According to HSE06, orthorhombic In2N6Sc3Y (space group Amm2) (biaxial ε_∥ = -3.6%, (001) plane) has a computed VBM–CBM gap of 1.73 eV.
According to rVV10, fcc Ar (space group Fm-3m) (at 6 GPa) has a computed VBM–CBM gap of 9.12 eV. As measured, Ar (fcc, Fm-3m) at ambient pressure has a band gap of 14.15 eV.
According to r2SCANh, rhombohedral CS14 (space group R-3m) has a computed VBM–CBM gap of 3.43 eV.
At the LDA level, tetragonal CoMoRu3Ti3 (space group P4mm) (biaxial ε_∥ = +3%, (100) plane) shows a computed VBM–CBM gap of 0.00 eV.
At the DD-RSH-CAM level, double perovskite La2LiO6Ta (strained +2.4% in shear between [100] and [010]) shows a computed VBM–CBM gap of 6.90 eV.
According to HSE12s, cubic In2OSr6 (space group Fm-3m) (uniaxial strain ∥ [111]: -1%) has a computed VBM–CBM gap of 0.00 eV.
At the HSE06 level, TaMn2In (space group P4/mmm) shows a computed VBM–CBM gap of 0.00 eV.
At the LDA level, rhombohedral Ca2Cu3Zn (space group R-3m) shows a computed VBM–CBM gap of 0.00 eV.
According to DSH, triclinic C7H6IN3O4S2 (space group P1) has a computed VBM–CBM gap of 5.77 eV.
According to HSE06+D3, monoclinic C2H8MgN2O4S2 (space group P21/c) (P = 8 GPa) has a computed VBM–CBM gap of 4.95 eV.
According to r2SCAN, Ag2ZnSiO4 (space group Pc) (+1.5% biaxial strain in the (010) plane) has a computed VBM–CBM gap of 1.03 eV.
According to HSEsol, tetragonal Ca2N2Ni (space group I4/mmm) (strained +1.2% in shear between [001] and [110]) has a computed VBM–CBM gap of 2.35 eV.